First-principles data

At the optB86b-vdW level, NaCl-type SnAs shows a V/N of 24.0 Å3/atom.
According to DFT-LDA, ZnO (space group P4/mmm, tetragonal) (+2.4% biaxial strain in the (001) plane) has a theoretical Eg of 0.00 eV. In experiments on unstrained ZnO (P63mc), the band gap is 3.2 eV (300 K).
At the RPBE level, BaSnHfTiO6 (space group F-43m, cubic) shows an enthalpy of formation of -2.55 eV/atom.
At the WC level, CsPbClBr2 (space group P4/mmm, tetragonal) shows a compression modulus of 24 GPa.
According to optB88-vdW, MoSeTe (space group P-6m2, hexagonal) has an average electron effective mass of 0.75 m₀.
According to HSE06@PBE, BaAl2SnO6 (space group R32, rhombohedral) has a theoretical Eg of 1.68 eV.
At the GGA-PBE level, CuBaF3 (space group Pm-3m, cubic) shows a D_calc of 5.460 g cm⁻³, an average nearest-neighbor distance ⟨dNN⟩ of 2.317 Å, an a-axis length of 4.280 Å and an average distance from the Cu site to its 6 nearest neighbors of 2.140 Å.
According to GGA-PBE, sulvanite Cu3NbS4 has a VRH shear modulus G of 25.94 GPa, a Young's modulus (Voigt–Reuss–Hill average) of 63.92 GPa, a C11 of 93.12 GPa, a C12 of 13.08 GPa and a C44 of 19.27 GPa.
At the DFT-LDA level, Sc4AlGaN6 (space group C2/m) (remark: doubtful: it includes the strain energy of another functional's geometry) shows an enthalpy of formation of -1.88 eV/atom.
At the GGA-PBEsol level, LaAgZnAs2 (space group P3m1) (+5.4% shear strain between [1-100] and [0001]) shows an average nearest-neighbor distance ⟨dNN⟩ of 2.661 Å, a shortest As–neighbor distance in the first coordination shell of 2.579 Å and a first-shell As bond distance (max.) of 2.679 Å.
At the r²SCAN level, MgCd3S2Se2 (space group Cm, monoclinic) (-1% biaxial strain in the (001) plane) shows a theoretical minimum vertical band gap of 1.541 eV.
At the MS2 level, antifluorite Mg2Ge (space group Fm-3m, cubic) shows a lowest zone-center optical phonon frequency (negative if imaginary) of 217.6 1/cm.
According to DFT-LDA, Ge7Si5 (space group Cm, monoclinic) (+4.5% shear strain between [001] and [010]) (remark: doubtful: so small a gap may close between the k-points) has a theoretical Eg of 0.05 eV.
According to GGA-PBEsol, Hf2TiNbO8 (space group P1) (remark: doubtful) has a near-Fermi-level density of states (DOS, window half-width ≈ 0.4 eV) of 0.266 states/eV per atom and a DOS spin polarization near EF of 60.23 %.
At the r²SCAN level, Y2InGaSe6 (space group P-3m1, trigonal) shows a V/N of 29.2 Å3/atom.
According to MACE-MPA-0 (machine-learned potential), SmB5P (space group P4mm) has an enthalpy of formation of -0.34 eV/atom.
According to WC, Au2Co7Sn3 (space group P3m1) (remark: doubtful: it includes the strain energy of another functional's geometry) has an enthalpy of formation of 0.18 eV/atom.
According to GGA-PBEsol, NbRuN2 (space group P-6) has an a-axis length of 5.113 Å, a c of 5.709 Å, a D_calc of 8.556 g cm⁻³ and an average nearest-neighbor distance ⟨dNN⟩ of 2.011 Å.
At the HSE06@PBE level, bismoclite (BiOCl) (at 4 GPa) shows a theoretical minimum vertical band gap of 4.082 eV. In the lab, BiOCl (P4/nmm) at ambient pressure shows a smallest direct gap of 3.5 eV (298 K, optical absorption).
According to GGA-PBE, Ag3In (space group Pm-3m) (on the lattice of Mg3In) has a near-Fermi-level density of states (DOS, window half-width ≈ 0.2 eV) of 0.378 states/eV per atom and an average Fermi velocity of 10.74 10⁵ m/s.
According to GGA-PBE, rhodochrosite (MnCO3) (-3% biaxial strain in the (0001) plane, other dimensions held) has an average nearest-neighbor distance ⟨dNN⟩ of 1.465 Å, a shortest C–neighbor distance in the first coordination shell of 1.294 Å and a first-shell C bond distance (max.) of 1.294 Å.
At the PBE+D3 level, CdSnN2 (space group P-4m2, tetragonal) shows a V/N of 16.1 Å3/atom.
According to GGA-PBE, Ba2NF (space group P-3m1, trigonal) has an average electron effective mass of 0.69 m₀.
According to GGA-PBE, Hf3SnO8 (space group P4/mmm, tetragonal) has a theoretical minimum vertical band gap of 1.742 eV.